Calculated properties

Mg₅ZnGa₆ in Immm, (001) slab, 12.7 Å thick film by GGA-PBEsol -> surface energy 0.74 J/m2
LaRuIrGa₂ in I-4m2 by OFR2 -> density of states within about 0.2 eV of the Fermi level 0.415 states/eV per atom
MgCd₃Hg₂Te₆ in C2 by HSE -> calculated widest gap near the Fermi level 1.265 eV, calculated gap between filled and empty levels 1.265 eV
VRh in Cmmm, (100) surface, 17.3 Å film by HISS (remark: doubtful: it includes the strain energy of another functional's geometry) -> surface energy 3.33 J/m2